Computed values

We ran DFT (LDA) on the (0001) MgNiO₃ surface (space group R3̄, rhombohedral) (film thickness 4.5 Å) and found that its ionisation energy is 4.5 eV.

We ran DFT (LDA) on a free-standing 2D crystal of Ga₂SeTe (space group C2/m, monoclinic) (2-layer slab) and found that its ionisation energy is 5.4 eV.

When the (112̄0) CuS₂Y surface (space group P3m1, trigonal) (film thickness 3.9 Å) is calculated with DFT-PBEsol, the ionisation energy is 4.9 eV.

We ran LAK on the (0 1 0) surface of MgTe (magnesium telluride) (space group Pmmn, orthorhombic) (film thickness 14.0 Å) and found that its ionisation energy is 6.0 eV.